Calculated properties

PBE0-D3(BJ)//ωB97X-D3(BJ) predicts that the homogeneous gas reaction in which TaBr₅ and SiH₂Cl₂ swap ligands to yield TaBr₄Cl and SiH₂BrCl (remark: not checked against measurements) has an enthalpy of the singlet transition state relative to the separated reactants at 298 K of 57.3 kJ mol⁻¹.
PBE0-D3(BJ) gives the gas-phase reaction V(OiPr)4 → VH(OiPr)3 + Me2CO (remark: not checked against measurements; the saddle lies below the separated products) a single-step barrier height in enthalpy at 298 K of 188.0 kJ mol⁻¹ and a molar entropy of activation for one step at 298 K and 1 bar of 6 J/(mol K).
CCSD(T)//PBE0-D3(BJ) gives the gas-phase reaction Mo(CH2CHCH2)4 → Mo(CH2CHCH2)2(CH2CHCH) + CH3CHCH2 (remark: the same calculation in ωB97M-V missed its lab check on main-group barriers) an activation enthalpy of an individual reaction step at 298 K of 233.5 kJ mol⁻¹.
r²SCAN-D4//PBE0-D3(BJ) predicts that the gas-phase reaction Zr(NHEt)(NMe2)3 → ZrH(NMe2)3 + HN=CHMe (remark: not checked against measurements; the saddle lies below the separated products) has a single-step barrier height in enthalpy at 298 K of 155.0 kJ mol⁻¹.
optB88-vdW//PBE0-D3(BJ) gives the gas-phase reaction Al(CH3)ClI → AlI + CH3Cl (remark: the same calculation in ωB97M-V missed its lab check on main-group barriers) an activation enthalpy of an individual reaction step at 298 K of 368.1 kJ mol⁻¹.
ωB97M(2)//PBE0-D3(BJ) gives the gas-phase reaction MoOCl3 + NH3 → MoOCl2(NH2) + HCl (remark: not checked against measurements; the saddle lies below the separated products; the barrier from the reactants' complex may be much higher) an enthalpy of activation at 298 K (one step, relative to separated reactants) of 36.3 kJ mol⁻¹.
r²SCAN-D4//ωB97X-D3(BJ) predicts that the homogeneous gas reaction in which AlF₃ and SiH₂I₂ swap ligands to yield AlF₂I and SiH₂FI (remark: not checked against measurements) has an enthalpy of the singlet transition state relative to the separated reactants at 298 K of -13.5 kJ mol⁻¹.
ωB97M-V//PBE0-D3(BJ) in PySCF gives the gas-phase reaction Al(dmap)Cl2 → Al(CH3)Cl2 + CH3N(CH3)CH2CHO (dmap: 1-dimethylamino-2-propoxide) (remark: this method missed its lab check on main-group barriers; the saddle lies below the separated products) an activation enthalpy of an individual reaction step at 298 K of 284.5 kJ mol⁻¹.